Computed values

At the BEEF-vdW level, Au3 Cd1 in I4/mmm, no. 139 (+1% uniaxial strain along [110]) shows a density of states within about 0.2 eV of the Fermi level of 0.295 states/eV per atom, a mean Fermi velocity of 13.48 10⁵ m/s, an energy relative to the unstrained cell of 0.337 meV/atom and a uniaxial stress, positive in tension of 0.511 GPa.
At the LDA level, Cs1 O2 Rb1 in C2/c, no. 15 (on the lattice of CsKO2) shows a hole mass (harmonic mean over directions) of 3.772 m_e.
According to LDA, Ba1 In6 Pb2 in P4/mmm, no. 123 has a volume of 29 Å³/atom.
According to r²SCAN, Ag1 Cu8 in P-31m, no. 162 (-0.5% uniaxial strain along [1-100]) has a volume of 12 Å³/atom.
At the PBEsol+U level, O4 Ti1 V1 in Pmc21, no. 26 (-0.75% biaxial strain in the (001) plane) shows a largest spin moment on one atom of 1.063 μB.
When PbTe (Fm-3m) is measured, the bulk modulus is 39.76 GPa (NaCl-type, 298 K, adiabatic). At the LDA level, rock-salt PbTe in Fm-3m, no. 225 shows a bulk modulus of 49 GPa.
According to GGA-PBEsol, Bi1 S2 in C2/m, no. 12 (at 2 GPa) has a hole mass (harmonic mean over directions) of 0.301 m_e.
At the SCAN level, Al2 Ga1 N6 Sc3 in Cm, no. 8 (-1.6% uniaxial strain along [001]) shows a mean electron effective mass of 0.77 m_e.
According to r²SCAN, Fe2 O2 Sc1 Y5 in Amm2, no. 38 has a density of states within about 0.2 eV of the Fermi level of 0.638 states/eV per atom, a spin polarisation near the Fermi level of -6.02 % and a largest spin moment on one atom of 2.072 μB.
According to GGA-PBEsol, Ca4 S5 Zn1 in R-3m, no. 166 (on the lattice of Ca4ZnSe5) has a calculated band gap of 2.2 eV.
According to PET-OMat-S (machine-learned potential), Ag1 Sb2 Te4 in P3m1, no. 156 (remark: doubtful: it includes the strain energy of another functional's geometry) has a formation energy of 0.1 eV/atom.
According to GGA-PBEsol, Rh2CoPtAl4 in R-3m (+2% biaxial strain in the (0001) plane, other dimensions held) has a density of states within about 0.2 eV of the Fermi level of 0.485 states/eV per atom, a spin polarisation near the Fermi level of 20.15 %, a largest spin moment on one atom of 0.695 μB, an energy relative to the unstrained cell of 14.37 meV/atom and a mean in-plane stress, positive in tension of 8.624 GPa.